{"formula": "substrate-free Hf0.5Zr0.5O2 film with a thickness of 10 cation layers, cut parallel to the (111) plane of the polar Pca21 crystal", "case": "polar axis c, Hf and Zr in alternate planes, with 1 × (F⁻ added on the positive face and O replaced by F on the negative face) per 45 Å² cell", "xc": "r²SCAN+rVV10", "remark": "not checked against measurements", "effective coordination number (ECN) in cation layer 1, counting from the positively polarised face": 5.8, "effective coordination number (ECN) in cation layer 2, counting from the positively polarised face": 6.7, "effective coordination number (ECN) in cation layer 3, counting from the positively polarised face": 6.8, "effective coordination number (ECN) in cation layer 4, counting from the positively polarised face": 6.8, "effective coordination number (ECN) in cation layer 5, counting from the positively polarised face": 6.8, "effective coordination number (ECN) in cation layer 6, counting from the positively polarised face": 6.8}